Relaxed structures from a DFT study of an ordered monolayer of the amine C4H11N (R-NH2 → RNH2*, R = butyl) on bare Nb(110)

They can include metastable forms, forms that only their symmetry keeps from distorting, and reference structures, such as a clean host or a free molecule. Many lattices were held, and may come from another functional. Learned potentials proposed many of the starting structures, and made any amorphous part.

A slab (8 C, 22 H, 2 N and 20 Nb atoms), relaxed in rev-vdW-DF2 with the first 10 atoms held:
52
Lattice="2.8527 8.0686 0 -3.8036 2.6895 0 0 0 36" pbc="T T F"
Nb -1.902 1.345 1
Nb -2.853 4.034 1
Nb 0 4.034 1
Nb -0.951 6.724 1
Nb 1.902 6.724 1
Nb 0 0 3.329
Nb -0.951 2.69 3.329
Nb -1.902 5.379 3.329
Nb 0.951 5.379 3.329
Nb 0 8.069 3.329
Nb -1.906 1.352 5.638
Nb -2.865 4.023 5.624
Nb 0.016 4.037 5.641
Nb -0.948 6.711 5.635
Nb 1.902 6.724 5.658
Nb -0.986 2.688 7.819
Nb -1.908 5.354 7.797
Nb -0.044 8.075 7.814
Nb 0 0.027 8.056
Nb 1.003 5.34 8.057
H -0.229 4.609 10.355
N 0.573 5.261 10.397
N 2.633 8.137 10.406
H 0.172 6.203 10.526
H 1.603 8.061 10.456
H -0.777 9.892 10.595
H -0.182 2.034 11.105
H -2.44 3.867 11.197
H -1.318 8.034 11.274
C 0.278 1.063 11.372
C 1.493 4.905 11.496
H -2.167 6.5 11.466
C -0.009 0.692 12.827
H 0.768 6.451 12.81
C 0.996 5.368 12.864
H -3.365 2.391 13.042
H 1.75 8.645 12.968
H 0.034 4.868 13.09
H 0.06 2.7 13.617
H -2.191 4.542 13.646
C 0.528 1.719 13.822
H -0.875 8.345 13.788
H -1.56 6.74 14.046
C -1.82 7.811 14.004
C 0.29 1.328 15.279
H 1.168 6.645 15.338
C 1.432 5.574 15.356
H -0.788 1.225 15.491
H -3.037 3.051 15.513
H 0.518 5.012 15.614
H 0.696 2.08 15.974
H -1.644 8.111 16.168

A slab (8 C, 22 H, 2 N and 20 Nb atoms), relaxed in rev-vdW-DF2 with the first 10 atoms held:
52
Lattice="-6.6563 2.6895 0 -0.9509 -5.3791 0 0 0 36" pbc="T T F"
Nb -2.853 -4.034 1
Nb -6.656 -1.345 1
Nb -3.804 -1.345 1
Nb -0.951 -1.345 1
Nb -4.755 1.345 1
Nb -4.755 -2.69 3.329
Nb -1.902 -2.69 3.329
Nb -5.705 0 3.329
Nb -2.853 0 3.329
Nb 0 0 3.329
Nb -3.816 -1.328 5.648
Nb -2.851 -4.033 5.657
Nb -6.656 -1.341 5.653
Nb -0.947 -1.342 5.653
Nb -4.737 1.334 5.662
Nb -7.58 -2.692 7.836
Nb -4.753 -2.665 7.845
Nb -1.932 -2.656 7.823
Nb -5.697 -0.014 8.076
Nb -2.826 -0.011 8.086
H -3.301 -4.002 10.336
H -7.084 -0.134 10.314
N -2.765 0.432 10.425
N -6.055 -0.123 10.457
H -3.744 0.564 10.702
H -6.087 -2.163 10.824
H -5.84 0.78 10.904
H -4.554 -1.397 11.205
H -0.959 -0.293 11.159
H -2.306 -1.437 11.263
C -5.646 -1.264 11.3
C -2.033 -0.375 11.418
C -6.05 -1.156 12.769
H -7.154 -1.156 12.857
C -2.287 0.046 12.864
H -2.881 -4.295 13.016
H -3.379 0.07 13.049
H -5.823 -3.258 13.224
H -5.711 -0.184 13.18
H -4.358 -2.306 13.455
C -5.453 -2.287 13.607
H -1.967 -1.92 13.699
H -0.535 -0.89 13.722
C -1.629 -0.882 13.884
C -5.761 -2.163 15.098
H -6.846 -2.162 15.284
C -1.94 -0.491 15.327
H -5.358 -1.22 15.503
H -3.024 -0.537 15.521
H -1.612 0.541 15.539
H -5.32 -2.991 15.675
H -1.441 -1.157 16.048

A slab (8 C, 22 H, 2 N and 20 Nb atoms), relaxed in rev-vdW-DF2 with the first 10 atoms held:
52
Lattice="2.8527 8.0686 0 -3.8036 2.6895 0 0 0 36" pbc="T T F"
Nb -1.902 1.345 1
Nb -2.853 4.034 1
Nb 0 4.034 1
Nb -0.951 6.724 1
Nb 1.902 6.724 1
Nb 0 0 3.329
Nb -0.951 2.69 3.329
Nb -1.902 5.379 3.329
Nb 0.951 5.379 3.329
Nb 0 8.069 3.329
Nb -1.899 1.347 5.638
Nb -2.858 4.019 5.627
Nb 0.005 4.042 5.635
Nb -0.959 6.718 5.632
Nb 1.896 6.725 5.655
Nb -0.951 2.665 7.826
Nb -1.903 5.348 7.791
Nb -0.006 8.06 7.81
Nb 0.92 5.392 8.046
Nb -3.794 2.696 8.057
H 0.699 4.047 10.385
N 0.946 5.05 10.408
N 2.797 8.032 10.422
H 1.774 8.105 10.53
H -1.85 7.798 10.611
H -0.736 9.734 10.554
H 0.439 1.881 11.066
H 0.102 6.85 11.065
H -2.059 3.384 11.157
H -0.896 5.418 11.311
C -3.136 3.529 11.361
C 0.139 5.793 11.395
H 1.03 8.539 12.616
C -3.476 3.29 12.832
H 1.223 3.616 12.823
C 0.655 5.707 12.832
H -1.206 2.086 12.949
H 1.691 6.101 12.861
H -0.485 10.292 13.077
C -1.081 1.028 13.22
H -0.405 3.93 13.436
C 0.632 4.31 13.449
H -2.751 3.846 13.461
H 0.053 6.39 13.46
C 1.48 8.898 14.707
C 1.167 4.295 14.882
H -1.605 7.373 14.924
H 1.593 7.84 14.997
H 0.457 9.21 14.971
H -0.675 1.418 15.326
H -2.628 5.968 15.306
H 0.55 4.928 15.541

A slab (4 C, 11 H, 1 N and 12 Nb atoms), relaxed in rev-vdW-DF2 with the first 6 atoms held:
28
Lattice="0.9509 5.3791 0 -3.8036 2.6895 0 0 0 36" pbc="T T F"
Nb -1.902 1.345 1
Nb -2.853 4.034 1
Nb 0 4.034 1
Nb 0 0 3.329
Nb -0.951 2.689 3.329
Nb -1.902 5.379 3.329
Nb -2.86 4.02 5.673
Nb 0.008 4.044 5.666
Nb -0.953 6.724 5.685
Nb -0.918 2.708 7.862
Nb -1.904 5.343 7.861
Nb 0.92 5.389 8.105
N -3.566 2.594 10.448
H -2.61 2.97 10.529
H -2.578 6.958 10.62
H -0.715 1.635 11.104
H -0.732 5.526 11.216
C -0.677 0.567 11.396
H -1.934 3.35 12.6
C -0.274 0.427 12.865
H -2.797 4.856 12.926
H 0.721 4.731 13.135
C -2.746 3.787 13.212
H -1.076 0.868 13.49
C -2.385 3.663 14.692
H -1.416 4.135 14.914
H -2.322 2.605 14.997
H -3.147 4.144 15.328

A slab (4 C, 11 H, 1 N and 12 Nb atoms), relaxed in rev-vdW-DF2 with the first 6 atoms held:
28
Lattice="0.9509 5.3791 0 -3.8036 2.6895 0 0 0 36" pbc="T T F"
Nb -1.902 1.345 1
Nb -2.853 4.034 1
Nb 0 4.034 1
Nb 0 0 3.329
Nb -0.951 2.689 3.329
Nb -1.902 5.379 3.329
Nb -2.845 4.046 5.679
Nb -0.001 4.035 5.682
Nb -0.961 6.709 5.664
Nb -0.973 2.654 7.839
Nb -3.785 2.687 7.865
Nb -1.897 5.403 8.114
H -2.206 4.172 10.445
N -1.878 5.15 10.481
H 0.217 5.185 10.607
H -2.655 5.706 10.86
H -1.8 2.05 11.259
C -0.645 5.298 11.297
C -1.522 1.27 11.997
H -0.586 4.486 12.048
H -0.467 1.465 12.265
H -2.493 6.599 13.019
H -2.464 3.555 13.313
C -1.426 6.753 13.263
C -2.204 2.714 13.977
H -1.151 5.932 13.951
H -1.157 2.857 14.295
H -2.839 2.786 14.874

A slab (4 C, 11 H, 1 N and 12 Nb atoms), relaxed in rev-vdW-DF2 with the first 6 atoms held:
28
Lattice="0.9509 5.3791 0 -3.8036 2.6895 0 0 0 36" pbc="T T F"
Nb -1.902 1.345 1
Nb -2.853 4.034 1
Nb 0 4.034 1
Nb 0 0 3.329
Nb -0.951 2.689 3.329
Nb -1.902 5.379 3.329
Nb 0.006 4.037 5.682
Nb -2.841 4.053 5.668
Nb -0.958 6.715 5.67
Nb -3.793 2.737 7.848
Nb -0.977 2.69 7.859
Nb -1.872 5.355 8.11
H -2.393 6.575 10.438
N -2.043 5.604 10.453
H -2.825 5.004 10.746
H 0.015 5.776 10.799
C -0.891 5.503 11.378
H -0.783 4.444 11.672
H -2.147 2.076 12.203
C -1.018 6.429 12.585
H 0.166 1.248 12.847
H -1.911 6.161 13.183
C -0.727 1.064 13.477
H 0.373 5.444 13.926
H -0.9 3.133 14.142
C -0.805 2.123 14.576
H -1.681 1.958 15.225
H 0.092 2.114 15.215

A slab (8 C, 22 H, 2 N and 28 Nb atoms), relaxed in rev-vdW-DF2 with the first 14 atoms held:
60
Lattice="4.7545 10.7582 0 -3.8036 2.6895 0 0 0 36" pbc="T T F"
Nb -1.902 1.345 1
Nb -2.853 4.034 1
Nb 0 4.034 1
Nb -0.951 6.724 1
Nb 1.902 6.724 1
Nb 0.951 9.413 1
Nb 3.804 9.413 1
Nb 0 0 3.329
Nb -0.951 2.689 3.329
Nb -1.902 5.379 3.329
Nb 0.951 5.379 3.329
Nb 0 8.069 3.329
Nb 2.853 8.069 3.329
Nb 1.902 10.758 3.329
Nb -1.902 1.353 5.61
Nb -0.003 4.042 5.676
Nb -2.847 4.052 5.668
Nb -0.949 6.728 5.658
Nb 1.9 6.723 5.65
Nb 0.956 9.404 5.677
Nb 3.799 9.394 5.675
Nb 0.008 0.017 7.797
Nb -0.981 2.707 7.846
Nb 1.929 10.762 7.824
Nb 0.929 5.422 7.857
Nb 0.006 8.067 7.874
Nb -1.883 5.377 8.096
Nb 2.859 8.025 8.104
H 3.341 9.412 10.304
N -2.184 5.59 10.445
N 3.112 8.411 10.427
H 0.596 2.938 10.55
H -1.844 6.563 10.51
H -1.905 2.843 10.552
H 0.186 10.65 10.72
H 1.077 8.339 10.939
H -0.496 4.739 11.331
H 2.03 6.08 11.31
C 2.053 8.222 11.449
C -2.153 3.345 11.513
H -3.26 3.39 11.526
C -1.586 4.755 11.512
H 2.782 11.37 11.66
C 2.13 6.851 12.102
H 2.129 9.004 12.229
H -1.749 5.218 12.506
H -0.674 9.404 12.559
C 2.539 11.837 12.632
C -1.658 2.501 12.686
H -0.552 2.465 12.677
H 0.058 6.787 12.694
H 1.439 11.843 12.731
H 1.044 4.49 13.175
C 1.05 6.671 13.168
H 2.947 11.203 13.436
H -1.936 2.983 13.642
C 1.129 5.327 13.888
H 1.129 7.489 13.909
H 2.09 5.216 14.416
H 0.323 5.214 14.629

A slab (8 C, 22 H, 2 N and 28 Nb atoms), relaxed in rev-vdW-DF2 with the first 14 atoms held:
60
Lattice="-9.509 2.6895 0 -0.9509 -5.3791 0 0 0 36" pbc="T T F"
Nb -2.853 -4.034 1
Nb -9.509 -1.345 1
Nb -6.656 -1.345 1
Nb -3.804 -1.345 1
Nb -0.951 -1.345 1
Nb -7.607 1.345 1
Nb -4.754 1.345 1
Nb -7.607 -2.69 3.329
Nb -4.755 -2.69 3.329
Nb -1.902 -2.69 3.329
Nb -8.558 0 3.329
Nb -5.705 0 3.329
Nb -2.853 0 3.329
Nb 0 0 3.329
Nb -5.713 -4.024 5.66
Nb -2.87 -4.028 5.661
Nb -9.505 -1.332 5.658
Nb -6.656 -1.348 5.665
Nb -3.805 -1.346 5.676
Nb -0.934 -1.344 5.663
Nb -7.605 1.338 5.667
Nb -0.948 -5.329 7.839
Nb -7.637 -2.669 7.847
Nb -1.899 -2.678 7.849
Nb -5.696 0.023 7.822
Nb -2.847 -0.001 7.863
Nb -4.762 -2.717 8.085
Nb -8.552 -0.004 8.092
N -4.774 -2.42 10.426
H -5.41 -1.606 10.385
N -8.673 0.323 10.432
H -9.163 1.23 10.355
H -3.841 -2.037 10.627
H -7.712 0.545 10.723
H -2.999 0.393 10.831
H -0.756 -3.625 10.944
H -8.183 -2.298 11.043
H -6.138 -3.837 11.117
C -9.355 -0.535 11.43
C -5.207 -3.364 11.481
C -4.165 -4.43 11.769
C -8.48 -1.679 11.915
H -3.209 -3.957 12.065
H -2.362 -1.636 12.242
H -9.669 0.068 12.304
H -5.445 -2.816 12.415
H -7.546 -1.273 12.352
H -9.161 2.412 12.48
H -4.632 -0.482 12.55
H -7.003 1.078 12.836
C -3.678 -0.014 12.863
C -9.219 -2.521 12.957
C -2.644 -1.097 13.163
H -1.721 -0.657 13.575
C -7.415 1.763 13.594
H -9.607 -1.854 13.751
H -3.908 0.549 13.786
H -3.018 -1.835 13.889
H -7.513 -3.185 14.143
H -8.001 1.162 14.307

A slab (8 C, 22 H, 2 N and 28 Nb atoms), relaxed in rev-vdW-DF2 with the first 14 atoms held:
60
Lattice="0 8.0686 0 -6.6563 2.6895 0 0 0 36" pbc="T T F"
Nb -1.902 1.345 1
Nb -5.705 4.034 1
Nb -2.853 4.034 1
Nb 0 4.034 1
Nb -3.804 6.724 1
Nb -0.951 6.724 1
Nb -4.755 9.413 1
Nb 0 0 3.329
Nb -3.804 2.689 3.329
Nb -0.951 2.689 3.329
Nb -4.755 5.379 3.329
Nb -1.902 5.379 3.329
Nb -5.705 8.069 3.329
Nb -2.853 8.069 3.329
Nb -4.758 9.422 5.65
Nb -1.892 1.345 5.662
Nb -5.717 4.048 5.653
Nb -2.861 4.039 5.67
Nb -0.009 4.04 5.673
Nb -3.81 6.725 5.657
Nb -0.942 6.706 5.654
Nb -2.844 8.066 7.812
Nb -3.816 2.672 7.854
Nb -4.79 5.388 7.855
Nb -1.885 5.371 7.889
Nb -6.636 10.734 7.857
Nb -0.957 2.721 8.077
Nb -5.734 8.093 8.082
H -1.482 1.326 10.279
N -5.569 7.865 10.436
N -0.878 2.144 10.476
H -6.575 4.457 10.535
H -4.569 7.603 10.452
H -6.092 6.99 10.57
H -0.957 7.1 10.692
H -2.77 4.075 10.855
H -3.377 2.492 11.292
H -5.282 9.733 11.328
H -1.314 5.579 11.48
C -5.876 8.824 11.524
C -0.7 6.491 11.582
C -1.298 2.778 11.749
C -2.718 3.306 11.651
H -0.601 3.599 11.991
H -4.602 5.291 12.037
H -2.739 8.34 11.987
H -5.355 3.739 12.447
H -5.549 8.41 12.5
H -1.22 2.057 12.585
C -4.631 4.492 12.798
H -3.231 6.838 12.789
C -1.086 7.222 12.868
C -2.541 7.692 12.859
C -3.25 3.861 12.97
H -0.418 8.09 13.017
H -2.542 4.611 13.37
H -3.297 3.055 13.726
H -5.015 4.919 13.738
H -0.911 6.562 13.739
H -2.796 8.258 13.769
